Ba4SrAu5 (P4/mmm), (110) surface, 11.0 Å film
functional: HSE06
vacuum work function: 2.33 eV

CuAl5, slab cut parallel to the (110) plane, around 9 Å thick, {111} surface in the parent cubic setting, substitutional In on the outermost Al sites
functional: LDA
vacuum work function: 4.19 eV

YbZnPb, slab cut parallel to the (10-10) plane, roughly 8 Å in thickness, outermost Zn sites occupied by Li
functional: PBEsol
remark: doubtful
vacuum work function: 3.59 eV

BaLa2Co (R-3m), (11-20) slab, 4.0 Å slab
functional: PBEsol
vacuum work function: 2.30 eV

Ta3Ru4Al (P4/mmm), (110) slab, 6.5 Å slab
functional: PBEsol
vacuum work function: 4.72 eV

Ti3Pd4In2 (P-3m1), (10-10) slab, 15.4 Å slab
functional: WC
remark: doubtful
vacuum work function: 4.02 eV

MnFe4 (R-3m), (0001) slab, 4.0 Å slab
functional: r2SCAN
vacuum work function: 3.71 eV

MgScCu2Ga2 (P-3m1), (11-20) surface, 4.2 Å film
functional: HISS+SOC
vacuum work function: 4.24 eV

HfVAu4 (P4/mmm), (110) slab, 9.8 Å slab
functional: PBEsol
vacuum work function: 4.70 eV

Hf4MoPd3 (P4/mmm), (110) slab, 11.5 Å slab
functional: vdW-DF-cx
vacuum work function: 3.69 eV

Zr2PtSi2Ge (Pmn21), (100) surface, 8.1 Å film
functional: PBEsol
vacuum work function: 4.21 eV

Hf2Ge (I4/mcm), (101) slab, 6.1 Å slab
functional: LDA
vacuum work function: 3.41 eV

AgCu9 (C2/m), (100) slab, 12.1 Å slab
functional: HSE06
vacuum work function: 4.13 eV

L11 AuCu, (11-20) slab, 12.7 Å slab
functional: r2SCAN+SOC
vacuum work function: 4.72 eV

PdAg2 (Pnma), (001) slab, 9.1 Å slab
functional: GAM
remark: doubtful
vacuum work function: 4.33 eV

NbMo2 (P-3m1), (10-10) slab, 11.6 Å slab
functional: r2SCAN
vacuum work function: 3.91 eV

Y5CuIn4 (P4/mmm), (110) slab, 4.9 Å slab
functional: PBEsol
vacuum work function: 3.23 eV

Zr3Cu4Al2 (C2/m), (110) slab, 7.6 Å slab
functional: r2SCAN
vacuum work function: 4.28 eV

Gd2Au2Sn (P4/mbm), (100) slab, 3.9 Å slab
functional: PBEsol+SOC
vacuum work function: 3.75 eV

Ca5Au2 (C2/c), (001) slab, 11.4 Å slab
functional: HSE12s
vacuum work function: 2.90 eV

Ta4Ga2N (Pbam), (010) slab, 14.7 Å slab
functional: HSEsol+SOC
vacuum work function: 4.48 eV

Ca2Cu2Ga (Immm), (100) slab, 6.3 Å slab
functional: PBEsol
vacuum work function: 3.02 eV

Ti2NbIn (Fm-3m), (110) slab, 11.6 Å slab
functional: LDA
vacuum work function: 4.22 eV

AgAl4 (I4/mmm), (101) slab, 11.4 Å slab
functional: PBEsol
vacuum work function: 4.24 eV

Pt3Ag2 (P-3m1), (10-10) slab, 9.5 Å slab
functional: SOGGA
vacuum work function: 4.84 eV

WZnAl2 (I-4m2), (100) slab, 3.7 Å slab
functional: r2SCAN
vacuum work function: 4.01 eV

IrCu (P4/nmm), (100) slab, 10.8 Å slab
functional: r2SCAN
vacuum work function: 4.81 eV

Co2Ni3As2 (Ibam), (010) slab, 11.0 Å slab
functional: r2SCAN
vacuum work function: 4.08 eV

MgRh2Al (P4/mmm), (110) slab, 6.4 Å slab
functional: SCAN+rVV10
vacuum work function: 4.58 eV

Ca2MnI6, Ag_{Mn} center in a sheet, substitution level 1/4
functional: r2SCAN+rVV10
vacuum work function: 6.39 eV

vanadium (Pm-3n), (001) slab, 4.1 Å slab
functional: MS-PBEl
vacuum work function: 4.21 eV
experimental value: V (bcc, Im-3m): work function 4.3 eV (photoelectric emission)

Sc4Zr (I4/m), (110) slab, 15.2 Å slab
functional: PBEsol
vacuum work function: 3.03 eV